DFT results

InGaZnO4 in a low-density amorphous state at 5.24 g/cm³, O atom (bonded to 2 In and 1 Ga at 1.84 to 2.09 Å), defect-free, melt-quenched sample 6
functional: LAK on r2SCAN geometries
remark: such values missed their lab check; a learned potential made the glass
quadrupole coupling C_Q of ¹⁷O: 2.50 MHz